Relaxed structures from a DFT study of Cu on Ga's site at the As core of the perfect 60° dislocation in GaAs (F-43m)

They can include metastable forms and reference structures, such as a clean host or a free molecule. Learned potentials proposed many of the starting structures, and made any amorphous part.

The defect in the dipole's cell (As288CuGa287, charge -1, net moment 1 μB), relaxed in r2SCAN:
576
Lattice="18.9511 -19.7375 -0.8986 22.6495 19.7375 0.508 0 0 16.0337" pbc="T T T"
As 24.825 -0.433 -0.221
As 23.019 -3.711 0.018
Ga 18.338 -2.878 0.001
Ga 25.323 -2.87 0.021
Ga 23.187 -6.175 0.145
As 16.103 -3.756 0.091
As 20.642 -16.863 0.209
Ga 23.026 -16.033 0.205
As 23.199 -13.564 0.236
As 25.617 -10.28 0.233
Ga 20.937 -9.457 0.224
As 20.88 -6.995 0.166
As 27.96 -6.915 0.211
Ga 16.274 -6.194 0.225
As 30.338 -3.431 0.194
Ga 16.127 -16.038 0.269
As 16.281 -13.583 0.327
Ga 25.572 -12.778 0.252
Ga 18.588 -12.745 0.266
As 18.63 -10.288 0.268
Ga 27.964 -9.437 0.274
Ga 30.302 -5.99 0.276
Ga 14.076 -9.482 0.386
As 14.018 -7.062 0.39
Ga 11.647 -3.025 0.407
As 11.144 -0.66 0.36
As 11.79 -10.289 0.512
Ga 32.876 -2.737 0.497
Ga 9.477 -6.372 0.621
As 7.163 -7.051 0.725
As 9.472 -3.993 0.744
As 40.426 -0.438 0.664
As 33.503 -0.316 0.741
Ga 35.915 0.445 0.696
As 36.463 2.868 0.84
Ga 5.168 -2.852 0.875
Ga 1.199 0.44 1.047
Ga 32.141 3.971 1.01
Ga 34.449 7.043 0.962
As 5.707 -0.444 1.067
Ga 8.117 0.395 1.056
As 8.89 2.742 1.114
As 29.905 3.112 1.147
As 32.134 6.36 1.062
Ga 27.562 7.076 1.243
Ga 29.815 10.281 1.165
Cu 11.322 3.467 1.297
As 11.313 5.919 1.268
Ga 13.585 6.91 1.336
As 13.659 9.444 1.28
As 27.523 9.495 1.259
Ga 25.331 13.589 1.342
Ga 25.446 3.744 1.417
As 18.401 6.149 1.414
As 25.314 6.188 1.357
Ga 20.704 6.979 1.409
As 20.667 9.442 1.38
Ga 15.993 10.271 1.353
Ga 22.97 10.28 1.354
As 23.027 12.736 1.383
As 16.065 12.762 1.358
Ga 18.422 13.557 1.4
As 25.502 16.039 1.42
As 16.253 2.837 1.476
As 23.212 2.86 1.511
Ga 18.548 3.681 1.501
As 18.621 16.022 1.461
Ga 20.995 16.863 1.467
As 14.441 -0.542 1.556
Ga 16.669 0.393 1.672
Ga 23.62 0.421 1.739
As 21.365 -0.442 1.758
As 28.275 -0.355 1.779
As 19.522 -3.719 2.028
Ga 21.797 -2.883 1.992
As 26.606 -3.655 2.07
Ga 14.934 -2.918 2.074
Ga 28.95 -2.769 2.127
Ga 30.27 0.906 2.072
Ga 19.54 -16.026 2.223
Ga 22.051 -12.74 2.239
As 22.101 -10.272 2.23
Ga 24.435 -9.459 2.226
As 17.426 -7.016 2.229
As 24.394 -6.98 2.166
Ga 19.705 -6.173 2.161
Ga 26.721 -6.136 2.192
As 17.202 -16.885 2.261
As 19.717 -13.567 2.263
Ga 15.188 -12.731 2.347
As 29.119 -10.304 2.302
Ga 17.491 -9.462 2.277
As 31.478 -6.881 2.313
As 15.205 -10.297 2.376
Ga 12.876 -6.263 2.41
As 12.754 -3.854 2.393
Ga 10.644 -9.52 2.54
Ga 33.854 -6.12 2.457
As 34.015 -3.634 2.509
As 10.618 -7.123 2.597
Ga 36.451 -2.862 2.572
As 36.971 -0.432 2.689
Ga 39.354 0.419 2.679
Ga 6.077 -6.203 2.754
Ga 8.466 -3.082 2.786
Ga 32.573 0.732 2.789
As 6.163 -3.773 2.851
Ga 35.466 3.789 2.864
As 35.544 6.211 2.945
As 2.269 -0.418 3.045
As 33.174 3.087 2.983
As 9.061 -0.718 3.061
Ga 4.65 0.439 3.068
As 5.206 2.86 3.103
Ga 7.677 3.599 3.077
Ga 30.999 7.118 3.09
As 30.968 9.518 3.147
As 12.676 2.716 3.209
Ga 28.762 3.906 3.168
As 7.781 6.102 3.155
As 28.72 6.313 3.229
Ga 10.169 6.899 3.189
As 14.871 6.109 3.348
Ga 12.488 10.322 3.257
Ga 26.394 10.308 3.28
As 26.428 12.743 3.328
Ga 13.169 0.299 3.438
As 26.599 2.916 3.427
Ga 14.96 3.61 3.445
As 21.882 6.16 3.417
Ga 17.188 6.957 3.402
Ga 24.159 7.008 3.365
As 17.177 9.44 3.364
As 24.113 9.457 3.35
Ga 19.502 10.261 3.384
As 19.571 12.728 3.401
Ga 21.899 13.563 3.397
Ga 24.432 16.889 3.44
As 19.769 2.857 3.53
Ga 22.039 3.703 3.499
As 22.097 16.021 3.461
As 17.899 -0.447 3.725
Ga 20.157 0.41 3.721
Ga 27.043 0.5 3.731
As 24.824 -0.432 3.787
As 23.018 -3.711 4.026
Ga 18.337 -2.878 4.01
Ga 25.323 -2.87 4.03
As 16.101 -3.754 4.096
As 20.647 -16.863 4.219
Ga 23.033 -16.031 4.208
As 23.2 -13.563 4.243
Ga 25.573 -12.779 4.248
As 25.616 -10.281 4.241
Ga 20.937 -9.457 4.232
As 20.88 -6.995 4.174
As 27.96 -6.915 4.223
Ga 16.273 -6.193 4.232
Ga 23.187 -6.175 4.154
As 30.338 -3.431 4.203
Ga 16.127 -16.037 4.278
As 16.282 -13.583 4.336
Ga 18.588 -12.744 4.275
As 18.63 -10.288 4.276
Ga 27.96 -9.437 4.283
Ga 30.302 -5.991 4.286
Ga 14.075 -9.48 4.394
As 14.016 -7.059 4.397
Ga 11.651 -3.008 4.416
As 11.153 -0.637 4.372
As 11.789 -10.289 4.521
Ga 32.876 -2.738 4.506
Ga 9.479 -6.362 4.627
As 7.166 -7.046 4.733
As 9.475 -3.98 4.748
As 40.427 -0.439 4.674
As 33.503 -0.316 4.75
Ga 35.915 0.445 4.705
As 36.463 2.868 4.849
Ga 5.176 -2.851 4.881
Ga 8.157 0.342 5.05
Ga 32.14 3.972 5.019
Ga 34.449 7.044 4.971
As 5.721 -0.44 5.071
Ga 1.201 0.44 5.056
As 8.838 2.749 5.118
As 32.134 6.36 5.071
As 29.904 3.112 5.155
Ga 11.401 3.442 5.205
As 11.319 6 5.243
Ga 29.817 10.285 5.173
Ga 13.652 6.911 5.327
Ga 27.563 7.078 5.251
As 13.657 9.441 5.284
As 27.525 9.498 5.268
Ga 25.333 13.59 5.349
Ga 25.446 3.745 5.426
As 18.404 6.15 5.419
As 25.315 6.19 5.365
Ga 20.706 6.981 5.416
As 20.669 9.443 5.388
Ga 15.998 10.267 5.359
Ga 22.972 10.281 5.362
As 23.029 12.738 5.391
As 16.063 12.759 5.365
Ga 18.422 13.555 5.408
As 25.507 16.041 5.427
As 16.268 2.83 5.481
As 23.213 2.861 5.519
Ga 18.559 3.683 5.512
As 18.621 16.02 5.469
Ga 20.996 16.862 5.476
As 14.454 -0.548 5.56
Ga 16.679 0.386 5.687
Ga 23.62 0.422 5.748
As 21.366 -0.442 5.766
As 28.274 -0.355 5.788
As 19.521 -3.719 6.037
Ga 21.797 -2.883 6
As 26.605 -3.655 6.079
Ga 14.939 -2.925 6.086
Ga 28.95 -2.77 6.136
Ga 30.269 0.906 6.08
Ga 19.542 -16.026 6.231
Ga 22.052 -12.74 6.248
As 22.101 -10.273 6.239
Ga 24.434 -9.461 6.234
As 17.425 -7.015 6.237
As 24.394 -6.982 6.174
Ga 19.704 -6.173 6.17
Ga 26.72 -6.137 6.202
As 17.203 -16.885 6.269
As 19.718 -13.567 6.271
As 29.123 -10.325 6.305
Ga 17.491 -9.461 6.285
As 31.477 -6.89 6.32
Ga 15.187 -12.73 6.355
As 15.205 -10.296 6.383
Ga 12.875 -6.262 6.418
As 12.753 -3.85 6.401
Ga 10.643 -9.518 6.547
Ga 33.853 -6.125 6.465
As 34.014 -3.638 6.517
As 10.616 -7.12 6.605
Ga 36.45 -2.864 6.58
As 36.97 -0.433 6.697
Ga 39.354 0.419 6.687
Ga 6.078 -6.203 6.762
Ga 8.468 -3.088 6.796
Ga 32.572 0.732 6.797
As 6.164 -3.773 6.861
Ga 35.465 3.789 6.872
As 33.173 3.087 6.991
As 35.544 6.212 6.953
As 9.064 -0.723 7.086
As 2.277 -0.417 7.052
Ga 4.662 0.435 7.075
As 5.215 2.861 7.109
Ga 7.675 3.611 7.127
Ga 30.999 7.119 7.098
Ga 28.762 3.907 7.177
As 7.771 6.105 7.167
As 28.72 6.314 7.238
Ga 10.155 6.874 7.235
As 30.967 9.52 7.155
As 12.679 2.703 7.307
Ga 12.491 10.311 7.268
Ga 26.395 10.308 7.288
As 26.429 12.743 7.337
Ga 13.161 0.241 7.441
As 26.599 2.916 7.436
Ga 14.996 3.628 7.438
As 14.88 6.117 7.366
As 21.883 6.16 7.425
Ga 17.203 6.96 7.41
Ga 24.16 7.008 7.373
As 17.178 9.441 7.373
As 24.114 9.457 7.359
Ga 19.505 10.261 7.392
As 19.571 12.728 7.409
Ga 21.9 13.563 7.404
Ga 24.436 16.89 7.447
As 19.773 2.856 7.54
Ga 22.043 3.704 7.51
As 22.099 16.021 7.469
As 17.905 -0.449 7.738
Ga 20.162 0.41 7.731
Ga 27.043 0.5 7.739
As 24.824 -0.432 7.796
As 23.018 -3.711 8.035
Ga 18.34 -2.881 8.021
Ga 25.322 -2.869 8.038
As 16.104 -3.757 8.107
As 20.652 -16.863 8.225
Ga 23.039 -16.032 8.22
Ga 20.936 -9.457 8.241
As 20.879 -6.995 8.182
As 27.962 -6.926 8.229
Ga 16.273 -6.196 8.242
Ga 23.187 -6.176 8.162
As 30.337 -3.436 8.211
Ga 16.125 -16.037 8.285
As 16.282 -13.583 8.343
As 23.2 -13.563 8.253
Ga 25.57 -12.778 8.271
Ga 18.588 -12.744 8.283
As 18.63 -10.288 8.284
As 25.615 -10.283 8.251
Ga 27.963 -9.452 8.294
Ga 30.302 -5.997 8.294
Ga 14.074 -9.48 8.402
As 14.016 -7.059 8.405
Ga 11.651 -3.02 8.429
As 11.149 -0.646 8.399
As 11.789 -10.288 8.528
Ga 32.875 -2.74 8.514
Ga 9.478 -6.365 8.637
As 7.165 -7.047 8.742
As 40.43 -0.439 8.681
Ga 35.914 0.444 8.712
As 9.473 -3.984 8.76
As 33.502 -0.318 8.757
Ga 5.176 -2.854 8.891
As 36.462 2.867 8.856
Ga 32.14 3.972 9.027
Ga 34.448 7.045 8.978
As 5.718 -0.44 9.085
Ga 8.151 0.332 9.076
Ga 1.204 0.44 9.062
As 32.134 6.36 9.079
As 8.832 2.743 9.153
As 29.904 3.112 9.163
Ga 29.817 10.284 9.182
Ga 11.373 3.441 9.285
As 11.321 5.995 9.276
Ga 27.563 7.078 9.26
As 13.658 9.439 9.297
As 27.524 9.497 9.276
Ga 25.448 3.745 9.435
As 18.405 6.15 9.431
As 25.314 6.189 9.374
Ga 13.656 6.911 9.35
Ga 20.709 6.98 9.425
As 20.669 9.443 9.397
Ga 16 10.265 9.37
Ga 22.972 10.281 9.371
As 23.029 12.737 9.399
As 16.063 12.757 9.375
Ga 18.422 13.554 9.416
Ga 25.333 13.59 9.358
As 25.507 16.04 9.437
As 16.258 2.832 9.491
As 23.214 2.861 9.529
Ga 18.558 3.684 9.517
As 18.621 16.019 9.477
Ga 20.997 16.862 9.484
As 14.451 -0.546 9.575
Ga 16.68 0.386 9.694
As 21.367 -0.443 9.776
As 28.275 -0.356 9.795
Ga 23.621 0.422 9.758
As 19.523 -3.72 10.047
Ga 21.798 -2.884 10.009
As 26.606 -3.657 10.085
Ga 14.938 -2.928 10.095
Ga 28.95 -2.771 10.143
Ga 30.27 0.905 10.088
Ga 19.54 -16.026 10.236
As 22.101 -10.272 10.247
Ga 24.434 -9.461 10.247
As 17.426 -7.017 10.246
As 24.395 -6.982 10.182
Ga 19.705 -6.174 10.179
Ga 26.721 -6.139 10.208
As 17.201 -16.886 10.274
As 19.717 -13.567 10.279
Ga 22.052 -12.74 10.259
As 29.123 -10.329 10.32
Ga 17.491 -9.463 10.294
As 31.477 -6.891 10.33
Ga 15.187 -12.731 10.362
As 15.205 -10.298 10.39
Ga 12.875 -6.266 10.428
As 12.754 -3.855 10.414
Ga 33.852 -6.126 10.475
As 34.014 -3.638 10.525
Ga 10.643 -9.52 10.556
As 10.616 -7.122 10.614
Ga 36.45 -2.864 10.588
As 36.97 -0.433 10.704
Ga 39.354 0.419 10.693
Ga 6.076 -6.205 10.771
Ga 8.465 -3.092 10.809
Ga 32.572 0.732 10.805
As 6.161 -3.775 10.872
Ga 35.465 3.789 10.88
As 33.173 3.087 10.999
As 35.544 6.211 10.961
As 9.05 -0.727 11.113
As 2.275 -0.417 11.061
Ga 4.658 0.436 11.091
As 5.212 2.861 11.124
Ga 30.999 7.118 11.107
Ga 7.672 3.609 11.169
Ga 28.763 3.906 11.186
As 7.77 6.103 11.186
As 28.72 6.313 11.246
As 30.967 9.518 11.164
As 12.676 2.704 11.347
Ga 10.155 6.869 11.275
Ga 12.49 10.309 11.285
Ga 26.394 10.307 11.297
As 26.427 12.742 11.346
As 26.6 2.915 11.445
As 14.878 6.118 11.384
As 21.881 6.159 11.435
Ga 17.202 6.96 11.423
Ga 24.159 7.007 11.382
As 17.178 9.44 11.384
As 24.113 9.456 11.367
Ga 19.505 10.26 11.401
As 19.571 12.727 11.418
Ga 21.9 13.563 11.413
Ga 13.168 0.244 11.468
As 19.769 2.856 11.548
Ga 14.995 3.629 11.457
Ga 22.041 3.703 11.517
As 22.098 16.021 11.478
Ga 24.435 16.889 11.456
As 17.901 -0.448 11.747
Ga 20.16 0.41 11.739
Ga 27.045 0.499 11.748
As 24.826 -0.433 11.804
As 23.02 -3.711 12.043
Ga 18.339 -2.88 12.029
Ga 25.324 -2.871 12.045
As 16.104 -3.758 12.115
As 20.642 -16.863 12.231
Ga 23.024 -16.031 12.229
Ga 20.937 -9.457 12.25
As 20.88 -6.996 12.191
As 27.961 -6.92 12.235
Ga 16.274 -6.197 12.25
Ga 23.188 -6.176 12.171
As 30.337 -3.433 12.218
Ga 16.127 -16.038 12.293
As 23.199 -13.563 12.262
Ga 25.572 -12.779 12.293
Ga 18.588 -12.745 12.291
As 18.63 -10.289 12.293
As 25.616 -10.282 12.26
Ga 27.962 -9.444 12.306
Ga 30.302 -5.993 12.302
As 16.281 -13.583 12.352
Ga 14.075 -9.484 12.41
As 14.018 -7.064 12.413
Ga 11.648 -3.025 12.442
As 11.147 -0.652 12.408
As 11.789 -10.29 12.536
Ga 32.875 -2.739 12.522
Ga 9.477 -6.369 12.647
As 40.426 -0.439 12.688
Ga 35.915 0.445 12.72
As 7.163 -7.05 12.751
As 9.47 -3.988 12.772
As 33.503 -0.317 12.765
Ga 5.172 -2.853 12.902
As 36.463 2.868 12.864
Ga 32.14 3.971 13.035
Ga 34.449 7.043 12.987
As 5.713 -0.441 13.097
Ga 8.145 0.338 13.102
Ga 1.199 0.439 13.07
As 32.134 6.36 13.087
As 8.83 2.743 13.185
As 29.905 3.112 13.172
Ga 29.816 10.282 13.19
As 11.317 5.986 13.309
Ga 27.563 7.076 13.268
As 13.656 9.437 13.311
As 27.523 9.496 13.285
Ga 11.398 3.42 13.37
Ga 25.446 3.744 13.443
As 18.401 6.15 13.444
As 25.314 6.189 13.382
Ga 13.647 6.906 13.374
Ga 20.705 6.979 13.435
As 20.667 9.442 13.406
Ga 15.996 10.265 13.381
Ga 22.971 10.28 13.379
As 23.027 12.737 13.408
As 16.063 12.757 13.384
Ga 18.421 13.554 13.425
Ga 25.332 13.589 13.367
As 25.504 16.04 13.445
As 16.254 2.836 13.507
As 23.213 2.86 13.536
Ga 18.554 3.683 13.528
As 18.62 16.019 13.486
Ga 20.995 16.862 13.492
As 14.448 -0.549 13.591
Ga 16.675 0.391 13.702
As 21.366 -0.442 13.784
As 28.275 -0.356 13.804
Ga 23.621 0.421 13.765
Ga 21.798 -2.883 14.017
As 19.523 -3.719 14.054
As 26.606 -3.655 14.094
Ga 14.937 -2.928 14.102
Ga 30.27 0.905 14.097
Ga 19.539 -16.026 14.246
As 24.395 -6.98 14.19
Ga 19.705 -6.174 14.187
Ga 26.721 -6.137 14.216
Ga 28.951 -2.77 14.152
As 17.201 -16.885 14.284
As 19.716 -13.568 14.288
Ga 22.051 -12.741 14.268
As 22.101 -10.273 14.256
As 29.121 -10.318 14.324
Ga 17.491 -9.462 14.302
Ga 24.435 -9.46 14.254
As 17.426 -7.017 14.255
As 31.477 -6.884 14.337
Ga 15.188 -12.731 14.371
As 15.205 -10.298 14.4
Ga 12.876 -6.272 14.435
As 12.757 -3.863 14.42
Ga 33.853 -6.122 14.483
As 34.015 -3.635 14.533
Ga 10.643 -9.522 14.564
As 10.617 -7.126 14.623
Ga 36.451 -2.863 14.597
As 36.97 -0.432 14.713
Ga 39.354 0.419 14.703
Ga 6.074 -6.207 14.78
Ga 8.458 -3.095 14.819
Ga 32.573 0.732 14.814
As 6.155 -3.779 14.881
Ga 35.466 3.789 14.889
As 33.174 3.087 15.008
As 35.544 6.211 14.969
As 9.027 -0.733 15.132
As 2.267 -0.418 15.069
Ga 4.646 0.438 15.099
As 5.192 2.86 15.124
Ga 30.998 7.117 15.115
Ga 7.651 3.593 15.208
Ga 28.762 3.906 15.194
As 7.778 6.097 15.194
As 30.967 9.517 15.172
As 28.719 6.312 15.255
Ga 10.171 6.878 15.325
Ga 12.486 10.317 15.294
Ga 26.393 10.306 15.305
As 14.865 6.112 15.404
As 21.881 6.159 15.443
Ga 17.186 6.956 15.434
Ga 24.159 7.007 15.391
As 17.176 9.439 15.394
As 24.112 9.455 15.376
Ga 19.502 10.259 15.41
As 19.57 12.727 15.427
As 26.425 12.74 15.354
Ga 21.898 13.562 15.422
Ga 13.159 0.299 15.463
As 12.642 2.717 15.46
As 26.599 2.915 15.453
Ga 14.948 3.614 15.465
Ga 22.039 3.703 15.525
As 22.096 16.02 15.486
Ga 24.431 16.889 15.465
As 19.768 2.857 15.557
Ga 20.159 0.41 15.746
As 17.9 -0.447 15.753
Ga 27.044 0.499 15.756
